First-principles data

beta-gallium mononitride by DFT-PBE -> εs 11; vs measured: static permittivity = 9.3 (zincblende)